Crystal	System	Method	Remark	Binding energy Eb of the oxygen 1s level with respect to the vacuum level of the surface without adsorbates (calibrated to one measured line) [eV]	EB(O 1s) − EB(substrate O 1s) [eV]
dehydrated amorphous SiO2 with strained, exposed Si sites and 1.4 free OH/nm²	O atom (in C8H11O2Si; bonded to C and Si; one of 2 alike) of reacted SiPh(OMe)3 (split into C8H11O2Si (on O) and CH3O (on Si)), surface coverage 0.69 nm⁻²	PBEsol ΔSCF on r2SCAN+rVV10 geometries	its lab check passed, but had no case like this; one small patch, and a learned potential made the glass; the surface is metastable, as it has a lower form; other products may be lower	537.07	-1.10